Calculated properties

Crystal & System & Functional & Remark & Result \\
\hline
W(110)-(2×1)-O surface (0.5 ML, threefold hollow sites) & reaction H2 → H* + H* (dissociative adsorption), periodic surface cell, 1.13 nm² & transition-state theory on RPBE//r²SCAN+rVV10 & r2SCAN+rVV10 missed its lab check on barriers; a barrierless path may exist & log₁₀ of the rate of crossing the barrier from the gas, per free site, in s⁻¹, at p = 1 Torr and T = 100 °C 0.8; log₁₀ of the rate of crossing the barrier from the gas, per free site, in s⁻¹, at p = 1 Torr and T = 200 °C 1.7; log₁₀ of the rate of crossing the barrier from the gas, per free site, in s⁻¹, at p = 1 Torr and T = 300 °C 2.3; log₁₀ of the rate of crossing the barrier from the gas, per free site, in s⁻¹, at p = 1 Torr and T = 400 °C 2.7 \\
clean Ge(001)-2×1 & reaction SnH4(g) → SnH3* + H* (dissociative adsorption) at the two atoms of one dimer (bare Ge and bare Ge), 2.56 nm² cell & transition-state theory on r²SCAN+rVV10 & this method missed its lab check on barriers; a barrierless path may exist & log₁₀ of the rate of crossing the barrier from the gas, per free site, in s⁻¹, at p = 1 Torr and T = 500 °C 4.4; log10 of the rate constant in s⁻¹ from the adsorbed state at 300 °C 10.8; log10 of the rate constant in s⁻¹ from the adsorbed state at 400 °C 11.0; log10 of the rate constant in s⁻¹ from the adsorbed state at 500 °C 11.1 \\
SiO$_{2}$(101) (α-cristobalite) with 4.9 F nm⁻² & ligand transfer F* + BI3 → I* + BFI2, which hands I to a top Si atom (originally bonded to 3 O and 1 F), 1.63 nm^2 surface supercell & transition-state theory on r²SCAN+rVV10 & this method missed its lab check on barriers & log10 of the rate per vacant site in s⁻¹ for barrier crossing from the gas phase, 1 Torr and 150 °C -13.3; log10 of the rate per vacant site in s⁻¹ for barrier crossing from the gas phase, 1 Torr and 250 °C -10.7; log10 of the rate per vacant site in s⁻¹ for barrier crossing from the gas phase, 1 Torr and 350 °C -9.0; log10 of the rate constant (s⁻¹) from the adsorbed state at 150 °C -5.2; log10 of the rate constant (s⁻¹) from the adsorbed state at 250 °C -1.9; log10 of the rate constant (s⁻¹) from the adsorbed state at 350 °C 0.3 \\
β-Si$_{3}$N$_{4}$(0001) surface with 6.0 NH$_{2}$ and 6.0 NH groups per nm² & etch step (*N)2SiF2 + HF(g) → (*N)SiF3 + *NH (HF breaking the Si-N back bond; once the site has reacted with 1 HF; the site also has a dative bond to *NH2), 1.50 nm^2 surface supercell & transition-state theory on HSE06-D3(BJ)//r²SCAN+rVV10 & r2SCAN+rVV10 missed its lab check on barriers; a higher saddle may lie on the way & log10 of the rate per vacant site in s⁻¹ for barrier crossing from the gas phase, 1 Torr and 250 °C -1.9; log10 of the rate per vacant site in s⁻¹ for barrier crossing from the gas phase, 1 Torr and 600 °C -0.1; log10 of the rate constant (s⁻¹) from the adsorbed state at 25 °C -8.6; log10 of the rate constant (s⁻¹) from the adsorbed state at 250 °C 0.5; log10 of the rate constant (s⁻¹) from the adsorbed state at 600 °C 5.3 \\
hydroxylated rutile SnO$_{2}$(110) with 4.7 terminal and 4.7 bridging OH groups per nm² & reaction OH* + H2O2 → OOH* + H2O (surface group's replacement), periodic surface cell, 1.29 nm² & transition-state theory on RPBE//r²SCAN+rVV10 & not checked against measurements; a lower path may exist; sensitive to the slab's thickness & log₁₀ of the rate of crossing the barrier from the gas, per free site, in s⁻¹, at p = 1 Torr and T = 100 °C -14.4; log₁₀ of the rate of crossing the barrier from the gas, per free site, in s⁻¹, at p = 1 Torr and T = 200 °C -11.1; log₁₀ of the rate of crossing the barrier from the gas, per free site, in s⁻¹, at p = 1 Torr and T = 300 °C -9.0; log₁₀ of the rate of crossing the barrier from the gas, per free site, in s⁻¹, at p = 1 Torr and T = 400 °C -7.5 \\
Ga-adatom-stabilized clean GaN(0001)-(2×2) surface & reaction NH2N(CH3)2(g) → NH2* + N(CH3)2* (dissociative adsorption; NH2 goes to the Ga rest atom and N(CH3)2 to the Ga adatom) at an adatom and the nearest rest atom (bare Ga and bare Ga), periodic surface cell, 1.05 nm² & transition-state theory on rev-vdW-DF2//r²SCAN+rVV10 & r2SCAN+rVV10 missed its lab check on barriers & log₁₀ of the rate of crossing the barrier from the gas, per free site, in s⁻¹, at p = 1 Torr and T = 700 °C 4.1; log₁₀ of the rate of crossing the barrier from the gas, per free site, in s⁻¹, at p = 1 Torr and T = 900 °C 3.7; log₁₀ of the rate of crossing the barrier from the gas, per free site, in s⁻¹, at p = 1 Torr and T = 1100 °C 3.5; log10 of the rate constant in s⁻¹ from the adsorbed state at 700 °C 9.5; log10 of the rate constant in s⁻¹ from the adsorbed state at 900 °C 10.2; log10 of the rate constant in s⁻¹ from the adsorbed state at 1100 °C 10.7 \\
ZrF$_{4}$(100) in the β phase & ligand transfer F* + CH3COOH → CH3COO* + HF, which hands CH3COO to a top Zr atom (originally bonded to 6 F), 1.54 nm^2 surface supercell & transition-state theory on RPBE//r²SCAN+rVV10 & r2SCAN+rVV10 missed its lab check on barriers; a lower path may exist; the products lie above the transition state & log10 of the rate per vacant site in s⁻¹ for barrier crossing from the gas phase, 1 Torr and 350 °C -9.5; log10 of the rate constant (s⁻¹) from the adsorbed state at 150 °C -6.4; log10 of the rate constant (s⁻¹) from the adsorbed state at 250 °C -2.7; log10 of the rate constant (s⁻¹) from the adsorbed state at 350 °C -0.3 \\
(111)-oriented silicon in which every top surface atom carries one H atom & etch step (*Si)3Si(OCH3) + HF(g) → (*Si)2SiF(OCH3) + *SiH (HF breaking the Si-Si back bond), supercell cross-section 1.15 nm² & transition-state theory on HSE06-D3(BJ)//r²SCAN+rVV10 with a ωB97M-V cluster correction & r2SCAN+rVV10 missed its lab check on barriers & base-10 logarithm of the reaction rate in s⁻¹ per unoccupied site, starting from the gaseous reactant at 1 Torr and 25 °C -25.1; base-10 logarithm of the reaction rate in s⁻¹ per unoccupied site, starting from the gaseous reactant at 1 Torr and 250 °C -13.1; base-10 logarithm of the reaction rate in s⁻¹ per unoccupied site, starting from the gaseous reactant at 1 Torr and 600 °C -6.6; log10 of the rate constant in s⁻¹ for reaction from the adsorbed state at 25 °C -21.4; log10 of the rate constant in s⁻¹ for reaction from the adsorbed state at 250 °C -6.8; log10 of the rate constant in s⁻¹ for reaction from the adsorbed state at 600 °C 0.9 \\
diamond(111) fully capped with H (one H per top C, 1.0 ML) & etch step (*C)3CH + HCl(g) → (*C)3CCl + H2(g) (HCl replacing H), supercell cross-section 0.88 nm² & transition-state theory on rev-vdW-DF2//r²SCAN+rVV10 & r2SCAN+rVV10 missed its lab check on barriers; the saddle may be that of another motion & base-10 logarithm of the reaction rate in s⁻¹ per unoccupied site, starting from the gaseous reactant at 1 Torr and 25 °C -36.0; base-10 logarithm of the reaction rate in s⁻¹ per unoccupied site, starting from the gaseous reactant at 1 Torr and 250 °C -18.5; base-10 logarithm of the reaction rate in s⁻¹ per unoccupied site, starting from the gaseous reactant at 1 Torr and 600 °C -8.8; log10 of the rate constant in s⁻¹ for reaction from the adsorbed state at 25 °C -29.9 \\
clean AlAs(110) & reaction SbH3(g) → SbH2* + H* (dissociative adsorption; SbH2 goes to the Al atom and H to the As atom) at two bonded surface atoms (bare Al and bare As), 1.36 nm² cell & transition-state theory on r²SCAN+rVV10 & this method missed its lab check on barriers & base-10 logarithm of the forward reaction rate (s⁻¹ per vacant site) for the gaseous reactant at 1 Torr and 400 °C 1.4; base-10 logarithm of the forward reaction rate (s⁻¹ per vacant site) for the gaseous reactant at 1 Torr and 550 °C 1.7; base-10 logarithm of the forward reaction rate (s⁻¹ per vacant site) for the gaseous reactant at 1 Torr and 700 °C 1.9; log10 of the rate constant (s⁻¹) for reaction from the adsorbed state at 400 °C 6.5; log10 of the rate constant (s⁻¹) for reaction from the adsorbed state at 550 °C 7.6; log10 of the rate constant (s⁻¹) for reaction from the adsorbed state at 700 °C 8.4 \\
bare GaSb(110) & etch step NF3(g) → F (on 1 Ga) + NF2 (on 1 Sb) (NF3 breaking its N-F bond), 1.58 nm² cell & transition-state theory on r²SCAN+rVV10 & not checked against measurements & base-10 logarithm of the reaction rate in s⁻¹ per unoccupied site, starting from the gaseous reactant at 1 Torr and 25 °C 3.9; base-10 logarithm of the reaction rate in s⁻¹ per unoccupied site, starting from the gaseous reactant at 1 Torr and 250 °C 3.4; base-10 logarithm of the reaction rate in s⁻¹ per unoccupied site, starting from the gaseous reactant at 1 Torr and 600 °C 3.3; log10 of the rate constant in s⁻¹ for reaction from the adsorbed state at 25 °C 11.4; log10 of the rate constant in s⁻¹ for reaction from the adsorbed state at 250 °C 11.7 \\
CdF$_{2}$(111) & ligand transfer F* + SiHCl(CH3)2 → Cl* + SiHF(CH3)2, which hands Cl to a top Cd atom (originally bonded to 7 F), 1.50 nm^2 surface supercell & transition-state theory on RPBE//r²SCAN+rVV10 & r2SCAN+rVV10 missed its lab check on barriers; this method's largest rise lies between other states & log10 of the rate per vacant site in s⁻¹ for barrier crossing from the gas phase, 1 Torr and 150 °C -9.8; log10 of the rate per vacant site in s⁻¹ for barrier crossing from the gas phase, 1 Torr and 250 °C -7.8; log10 of the rate per vacant site in s⁻¹ for barrier crossing from the gas phase, 1 Torr and 350 °C -6.4 \\
bare GaAs(110) facet & reaction WF6 → WF5* + F* (dissociative adsorption), periodic surface cell, 1.35 nm² & transition-state theory on HSE06-D3(BJ)//r²SCAN+rVV10 & r2SCAN+rVV10 missed its lab check on barriers & log₁₀ of the rate of crossing the barrier from the gas, per free site, in s⁻¹, at p = 1 Torr and T = 100 °C 0.9; log₁₀ of the rate of crossing the barrier from the gas, per free site, in s⁻¹, at p = 1 Torr and T = 200 °C 0.9; log₁₀ of the rate of crossing the barrier from the gas, per free site, in s⁻¹, at p = 1 Torr and T = 300 °C 0.9; log₁₀ of the rate of crossing the barrier from the gas, per free site, in s⁻¹, at p = 1 Torr and T = 400 °C 1.0; log10 of the rate constant in s⁻¹ from the adsorbed state at 100 °C 5.6; log10 of the rate constant in s⁻¹ from the adsorbed state at 200 °C 7.1 \\
H-precovered AlN(000$\bar{1}$) & reaction GaCH3(g) + H* → GaH(CH3)* (insertion in a surface bond) at a surface N atom, H coverage of 3/4 monolayer, surface supercell of 1.00 nm² & transition-state theory on HSE06-D3(BJ)//r²SCAN+rVV10 & not checked against measurements & log₁₀ of the rate of crossing the barrier from the gas, per free site, in s⁻¹, at p = 1 Torr and T = 1100 °C 3.2; log₁₀ of the rate of crossing the barrier from the gas, per free site, in s⁻¹, at p = 1 Torr and T = 1350 °C 3.2; log₁₀ of the rate of crossing the barrier from the gas, per free site, in s⁻¹, at p = 1 Torr and T = 1600 °C 3.2; log10 of the rate constant in s⁻¹ from the adsorbed state at 1100 °C 9.2; log10 of the rate constant in s⁻¹ from the adsorbed state at 1350 °C 9.8; log10 of the rate constant in s⁻¹ from the adsorbed state at 1600 °C 10.3 \\
hydroxylated anatase TiO$_{2}$(001) with 4.7 terminal OH/nm² & reaction O-H* + GaMe3 → O-GaMe2* + CH4 (first ligand exchange), periodic surface cell, 1.28 nm² & transition-state theory on r²SCAN+rVV10 & this method missed its lab check on barriers & log₁₀ of the rate of crossing the barrier from the gas, per free site, in s⁻¹, at p = 1 Torr and T = 200 °C 4.3; log₁₀ of the rate of crossing the barrier from the gas, per free site, in s⁻¹, at p = 1 Torr and T = 300 °C 3.4; log₁₀ of the rate of crossing the barrier from the gas, per free site, in s⁻¹, at p = 1 Torr and T = 400 °C 2.8; log10 of the rate constant in s⁻¹ from the adsorbed state at 100 °C 7.2; log10 of the rate constant in s⁻¹ from the adsorbed state at 200 °C 8.3; log10 of the rate constant in s⁻¹ from the adsorbed state at 300 °C 9.0 \\
bare monoclinic WO3(001) & etch step SF4(g) → F (on 1 W) + SF3 (on 1 O) (SF4 breaking its S-F bond), 1.08 nm² cell & transition-state theory on rev-vdW-DF2//r²SCAN+rVV10 & not checked against measurements; a higher saddle may lie on the way & log10 of the rate per vacant site in s⁻¹ for barrier crossing from the gas phase, 1 Torr and 25 °C -8.1; log10 of the rate per vacant site in s⁻¹ for barrier crossing from the gas phase, 1 Torr and 250 °C -4.6; log10 of the rate per vacant site in s⁻¹ for barrier crossing from the gas phase, 1 Torr and 600 °C -2.5; log10 of the rate constant (s⁻¹) from the adsorbed state at 25 °C -7.9; log10 of the rate constant (s⁻¹) from the adsorbed state at 250 °C 0.7; log10 of the rate constant (s⁻¹) from the adsorbed state at 600 °C 5.3 \\
3C-SiC(001)-2×1 with the rest of the surface covered by H & reaction SiF4(g) → SiF3* + F* (dissociative adsorption) at the two atoms of one dimer (bare Si and bare Si), periodic surface cell, 1.52 nm² & transition-state theory on rev-vdW-DF2//r²SCAN+rVV10 & r2SCAN+rVV10 missed its lab check on barriers & log₁₀ of the rate of crossing the barrier from the gas, per free site, in s⁻¹, at p = 1 Torr and T = 1100 °C 2.2; log₁₀ of the rate of crossing the barrier from the gas, per free site, in s⁻¹, at p = 1 Torr and T = 1350 °C 2.3; log₁₀ of the rate of crossing the barrier from the gas, per free site, in s⁻¹, at p = 1 Torr and T = 1600 °C 2.4 \\
slab of Si$_{0.5}$Ge$_{0.5}$(100) with OH and H bonded to the Si and Ge atoms of each dimer, respectively, on alternating sides of the row & etch step (*Ge)2(*GeH)Si(OH) + HF(g) → (*Ge)(*GeH)SiF(OH) + *GeH (HF breaking the Si-Ge back bond), at the Si atom initially bonded to one O (1.66 Å) and three Ge (2.38, 2.39, 2.46 Å), 2.38 Å bond cleaved, 1.22 nm² surface cell & transition-state theory on HSE06-D3(BJ)//r²SCAN+rVV10 & r2SCAN+rVV10 missed its lab check on barriers; one random arrangement of the alloy & base-10 logarithm of the reaction rate in s⁻¹ per unoccupied site, starting from the gaseous reactant at 1 Torr and 25 °C -17.7; base-10 logarithm of the reaction rate in s⁻¹ per unoccupied site, starting from the gaseous reactant at 1 Torr and 250 °C -9.0; base-10 logarithm of the reaction rate in s⁻¹ per unoccupied site, starting from the gaseous reactant at 1 Torr and 600 °C -4.2; log10 of the rate constant in s⁻¹ for reaction from the adsorbed state at 25 °C -17.3; log10 of the rate constant in s⁻¹ for reaction from the adsorbed state at 250 °C -4.3; log10 of the rate constant in s⁻¹ for reaction from the adsorbed state at 600 °C 2.6 \\
pristine TiO$_{2}$-terminated (001) facet of SrTiO$_{3}$ in its tetragonal phase & etch step CCl4(g) → CCl3 (on 2 Ti) + Cl (on 1 Ti), where the CCl3 is held only through its Cl, with no bond from its C to the surface (CCl4 breaking its C-Cl bond), 1.21 nm^2 surface supercell & transition-state theory on HSE06-D3(BJ)//r²SCAN+rVV10 & not checked against measurements; a spin crossing wasn't calculated; its electronic state is in doubt; the saddle may be that of another motion & log10 of the rate per vacant site in s⁻¹ for barrier crossing from the gas phase, 1 Torr and 250 °C -6.6; log10 of the rate per vacant site in s⁻¹ for barrier crossing from the gas phase, 1 Torr and 600 °C -2.6; log10 of the rate constant (s⁻¹) from the adsorbed state at 25 °C -15.6; log10 of the rate constant (s⁻¹) from the adsorbed state at 250 °C -2.9; log10 of the rate constant (s⁻¹) from the adsorbed state at 600 °C 3.9 \\
hydroxylated α-Al$_{2}$O$_{3}$(0001) surface with 15.3 nm⁻² of bridging OH & reaction O-GaEt2* + H2O → O-GaEt(OH)* + C2H6 (co-reactant's ligand exchange; following O-H* + GaEt3 → O-GaEt2* + C2H6; the grafted Ga is bonded to one O and one OH of the surface), slab area 1.37 nm² per cell & transition-state theory on RPBE//r²SCAN+rVV10 & r2SCAN+rVV10 missed its lab check on barriers & base-10 logarithm of the forward reaction rate (s⁻¹ per vacant site) for the gaseous reactant at 1 Torr and 100 °C -7.1; base-10 logarithm of the forward reaction rate (s⁻¹ per vacant site) for the gaseous reactant at 1 Torr and 200 °C -5.1; base-10 logarithm of the forward reaction rate (s⁻¹ per vacant site) for the gaseous reactant at 1 Torr and 300 °C -3.7; base-10 logarithm of the forward reaction rate (s⁻¹ per vacant site) for the gaseous reactant at 1 Torr and 400 °C -2.7; log10 of the rate constant (s⁻¹) for reaction from the adsorbed state at 100 °C 1.8 \\
hydroxylated hexagonal La$_{2}$O$_{3}$(0001) surface with 10.0 OH/nm² & reaction O-La(iPrCp)2* + H2O → O-La(iPrCp)(OH)* + iPrCpH (co-reactant's ligand exchange; following O-H* + La(iPrCp)3 → O-La(iPrCp)2* + iPrCpH; the grafted La is bonded to one O and two OH of the surface), periodic surface cell, 1.20 nm² & transition-state theory on HSE06-D3(BJ)//r²SCAN+rVV10 & r2SCAN+rVV10 missed its lab check on barriers; the barrier may be largely the molecule's release from another site; the products lie above the transition state & log₁₀ of the rate of crossing the barrier from the gas, per free site, in s⁻¹, at p = 1 Torr and T = 100 °C 0.9; log₁₀ of the rate of crossing the barrier from the gas, per free site, in s⁻¹, at p = 1 Torr and T = 200 °C 1.2; log₁₀ of the rate of crossing the barrier from the gas, per free site, in s⁻¹, at p = 1 Torr and T = 300 °C 1.4; log₁₀ of the rate of crossing the barrier from the gas, per free site, in s⁻¹, at p = 1 Torr and T = 400 °C 1.6; log10 of the rate constant in s⁻¹ from the adsorbed state at 100 °C 2.8; log10 of the rate constant in s⁻¹ from the adsorbed state at 200 °C 4.9 \\
hydroxylated monoclinic HfO2(-111), with 2.3 terminal OH and 2.3 bridging OH per nm² & reaction O-GaMe2* + H2O → O-GaMe(OH)* + CH4 (co-reactant's ligand exchange; following O-H* + GaMe3 → O-GaMe2* + CH4; the grafted Ga is bonded to one O and one OH of the surface), 1.31 nm² cell & transition-state theory on HSE06-D3(BJ)//r²SCAN+rVV10 & r2SCAN+rVV10 missed its lab check on barriers; a higher saddle may lie on the way; the barrier may be largely the molecule's release from another site & base-10 logarithm of the forward reaction rate (s⁻¹ per vacant site) for the gaseous reactant at 1 Torr and 400 °C 1.9; log10 of the rate constant (s⁻¹) for reaction from the adsorbed state at 100 °C -3.8; log10 of the rate constant (s⁻¹) for reaction from the adsorbed state at 200 °C -0.4; log10 of the rate constant (s⁻¹) for reaction from the adsorbed state at 300 °C 1.8; log10 of the rate constant (s⁻¹) for reaction from the adsorbed state at 400 °C 3.4 \\
(01$\bar{1}$2) GaF$_{3}$ with one additional GaF$_{3}$ unit & ligand transfer F* + HCl → Cl* + HF, which hands Cl to the added Ga atom (originally bonded to 6 F), 2.01 nm^2 surface supercell & transition-state theory on rev-vdW-DF2//r²SCAN+rVV10 & r2SCAN+rVV10 missed its lab check on barriers; a barrierless path may exist; a surface atom is also pulled from its site; the saddle may be that of another motion & log10 of the rate per vacant site in s⁻¹ for barrier crossing from the gas phase, 1 Torr and 150 °C 1.1; log10 of the rate per vacant site in s⁻¹ for barrier crossing from the gas phase, 1 Torr and 250 °C 1.4; log10 of the rate per vacant site in s⁻¹ for barrier crossing from the gas phase, 1 Torr and 350 °C 1.6; log10 of the rate constant (s⁻¹) from the adsorbed state at 150 °C 8.3; log10 of the rate constant (s⁻¹) from the adsorbed state at 250 °C 9.0; log10 of the rate constant (s⁻¹) from the adsorbed state at 350 °C 9.4 \\
NiCl$_{2}$(10$\bar{1}$4) & ligand transfer Cl* + CH3COOH → CH3COO* + HCl, which hands CH3COO to a top Ni atom (originally bonded to 5 Cl), 1.44 nm^2 surface supercell & transition-state theory on rev-vdW-DF2//r²SCAN+rVV10 & r2SCAN+rVV10 missed its lab check on barriers; the products lie above the transition state & log10 of the rate per vacant site in s⁻¹ for barrier crossing from the gas phase, 1 Torr and 150 °C -2.8; log10 of the rate per vacant site in s⁻¹ for barrier crossing from the gas phase, 1 Torr and 250 °C -2.2; log10 of the rate per vacant site in s⁻¹ for barrier crossing from the gas phase, 1 Torr and 350 °C -1.7; log10 of the rate constant (s⁻¹) from the adsorbed state at 150 °C -0.3; log10 of the rate constant (s⁻¹) from the adsorbed state at 250 °C 2.2; log10 of the rate constant (s⁻¹) from the adsorbed state at 350 °C 4.0 \\
otherwise H-saturated Ge(001)(2×1) & reaction SiH3Cl(g) → SiH3* + Cl* (dissociative adsorption; SiH3 goes to the Ge atom and Cl to the Sn atom) at neighbouring atoms of two dimers in one row (bare Ge and bare Sn), periodic surface cell, 2.56 nm² & transition-state theory on r²SCAN+rVV10 & this method missed its lab check on barriers & log₁₀ of the rate of crossing the barrier from the gas, per free site, in s⁻¹, at p = 1 Torr and T = 300 °C 1.0; log₁₀ of the rate of crossing the barrier from the gas, per free site, in s⁻¹, at p = 1 Torr and T = 400 °C 1.1; log₁₀ of the rate of crossing the barrier from the gas, per free site, in s⁻¹, at p = 1 Torr and T = 500 °C 1.3; log10 of the rate constant in s⁻¹ from the adsorbed state at 300 °C 7.8; log10 of the rate constant in s⁻¹ from the adsorbed state at 400 °C 8.4; log10 of the rate constant in s⁻¹ from the adsorbed state at 500 °C 8.9 \\
LaF$_{3}$(0001) & ligand transfer F* + CCl4 → Cl* + CFCl3, which hands Cl to a top La atom (originally bonded to 9 F), 1.33 nm^2 surface supercell & transition-state theory on r²SCAN+rVV10 & this method missed its lab check on barriers; a lower path may exist; other bonds change too & log10 of the rate per vacant site in s⁻¹ for barrier crossing from the gas phase, 1 Torr and 150 °C -11.7; log10 of the rate per vacant site in s⁻¹ for barrier crossing from the gas phase, 1 Torr and 250 °C -9.0; log10 of the rate per vacant site in s⁻¹ for barrier crossing from the gas phase, 1 Torr and 350 °C -7.1; log10 of the rate constant (s⁻¹) from the adsorbed state at 150 °C -6.7; log10 of the rate constant (s⁻¹) from the adsorbed state at 250 °C -2.9; log10 of the rate constant (s⁻¹) from the adsorbed state at 350 °C -0.3 \\
hydroxylated bixbyite In2O3(111), with 3.4 bridging OH per nm² & reaction O-ZnMe* + H2O → O-Zn(OH)* + CH4 (co-reactant's ligand exchange; following O-H* + ZnMe2 → O-ZnMe* + CH4; the grafted Zn is bonded to one O and one OH of the surface), 1.78 nm² cell & transition-state theory on RPBE//r²SCAN+rVV10 & r2SCAN+rVV10 missed its lab check on barriers & log₁₀ of the rate of crossing the barrier from the gas, per free site, in s⁻¹, at p = 1 Torr and T = 200 °C -10.8; log₁₀ of the rate of crossing the barrier from the gas, per free site, in s⁻¹, at p = 1 Torr and T = 300 °C -8.6; log₁₀ of the rate of crossing the barrier from the gas, per free site, in s⁻¹, at p = 1 Torr and T = 400 °C -7.1; log10 of the rate constant in s⁻¹ from the adsorbed state at 100 °C -8.1; log10 of the rate constant in s⁻¹ from the adsorbed state at 200 °C -3.8; log10 of the rate constant in s⁻¹ from the adsorbed state at 300 °C -0.9 \\
bare InAs(001)-β2(2×4) & reaction In(CH3)3(g) → In(CH3)2* + CH3* (dissociative adsorption) at the two atoms of one dimer (bare As and bare As), top dimer, 2.96 nm² surface cell & transition-state theory on RPBE//r²SCAN+rVV10 & r2SCAN+rVV10 missed its lab check on barriers; a barrierless path may exist & log₁₀ of the rate of crossing the barrier from the gas, per free site, in s⁻¹, at p = 1 Torr and T = 400 °C -9.2; log₁₀ of the rate of crossing the barrier from the gas, per free site, in s⁻¹, at p = 1 Torr and T = 550 °C -7.3; log₁₀ of the rate of crossing the barrier from the gas, per free site, in s⁻¹, at p = 1 Torr and T = 700 °C -6.0 \\
Pt(111) clean surface & reaction WF6 → WF5* + F* (dissociative adsorption), periodic surface cell, 1.07 nm² & transition-state theory on r²SCAN+rVV10 & this method missed its lab check on barriers; a higher saddle may lie on the way; its electronic state is in doubt & log₁₀ of the rate of crossing the barrier from the gas, per free site, in s⁻¹, at p = 1 Torr and T = 100 °C -5.9; log₁₀ of the rate of crossing the barrier from the gas, per free site, in s⁻¹, at p = 1 Torr and T = 200 °C -4.3; log₁₀ of the rate of crossing the barrier from the gas, per free site, in s⁻¹, at p = 1 Torr and T = 300 °C -3.2; log₁₀ of the rate of crossing the barrier from the gas, per free site, in s⁻¹, at p = 1 Torr and T = 400 °C -2.5; log10 of the rate constant in s⁻¹ from the adsorbed state at 100 °C -0.6; log10 of the rate constant in s⁻¹ from the adsorbed state at 200 °C 2.1 \\
clean GaP(001)-2×4 with mixed dimers & reaction Sb(CH3)3(g) → Sb(CH3)2* + CH3* (dissociative adsorption; Sb(CH3)2 goes to the P atom and CH3 to the Ga atom) at the two atoms of one dimer (bare Ga and bare P), slab area 2.36 nm² per cell & transition-state theory on rev-vdW-DF2//r²SCAN+rVV10 & r2SCAN+rVV10 missed its lab check on barriers & base-10 logarithm of the forward reaction rate (s⁻¹ per vacant site) for the gaseous reactant at 1 Torr and 400 °C -3.5; base-10 logarithm of the forward reaction rate (s⁻¹ per vacant site) for the gaseous reactant at 1 Torr and 550 °C -2.4; base-10 logarithm of the forward reaction rate (s⁻¹ per vacant site) for the gaseous reactant at 1 Torr and 700 °C -1.6; log10 of the rate constant (s⁻¹) for reaction from the adsorbed state at 400 °C 1.3; log10 of the rate constant (s⁻¹) for reaction from the adsorbed state at 550 °C 3.4; log10 of the rate constant (s⁻¹) for reaction from the adsorbed state at 700 °C 4.8 \\
bare InP(110) & etch step SOCl2(g) → 2 Cl (each on 1 In) + SO (on 1 In and 1 P) (SOCl2 breaking its S-Cl bond), 1.47 nm² cell & transition-state theory on HSE06-D3(BJ)//r²SCAN+rVV10 & not checked against measurements; a lower path may exist & log10 of the rate per vacant site in s⁻¹ for barrier crossing from the gas phase, 1 Torr and 600 °C 3.9; log10 of the rate constant (s⁻¹) from the adsorbed state at 25 °C 9.4; log10 of the rate constant (s⁻¹) from the adsorbed state at 250 °C 10.8; log10 of the rate constant (s⁻¹) from the adsorbed state at 600 °C 11.5 \\